Calculations on Fe4Pd3Pt (C222) with SevenNet-l3i5 (machine-learned potential) yield a largest normal-mode wavenumber at the simulation cell's Brillouin-zone center of 225.7 cm⁻¹ and a ΔE_mix vs. I41/amd FePt and I41/amd FePd of 15.52 meV atom⁻¹. Calculations on AgIn2Ga (Cm) with PBEsol yield an atomic volume of 21.1 Å³/atom. With LDA, we obtain for Y2SH4 (R-3m) an elastic modulus C13 of 37.74 GPa, an elastic modulus C33 of 196.4 GPa, an elastic modulus C44 of 53.76 GPa, a Poisson's ratio νH in the Hill approximation of 0.217, a longitudinal wave velocity of the polycrystalline aggregate of 6.512 km s⁻¹ and a transverse sound velocity vt of the polycrystalline aggregate of 3.913 km s⁻¹. With rVV10, we obtain for MoO2Br2 (molybdenum dioxydibromide) (Cc) an atomic volume of 22.7 Å³/atom. With GFN1-xTB (tight binding), we obtain for Al5P2As3 (I-4m2) (+1% biaxial strain in the (110) plane) an atomic volume of 21.7 Å³/atom. With MACE-MPA-0 (machine-learned potential), we obtain for W8SiGe3 (P422) a shear modulus (VRH average) of 98.73 GPa, a Young's modulus (Voigt–Reuss–Hill average) of 269.9 GPa, an elastic modulus C11 of 488.9 GPa, an elastic modulus C12 of 301.3 GPa, an elastic modulus C13 of 259.7 GPa and an elastic modulus C33 of 439.1 GPa. Calculations on MoSnS4 (I-4) with PET-MAD-S 1.6+D3(BJ) (machine-learned potential) yield a ΔHf of -0.41 eV/atom. With PBEsol, we obtain for Cs2KRhH6 (Fm-3m) a lowest zone-center optical phonon frequency (negative if imaginary) of 68.19 cm⁻¹.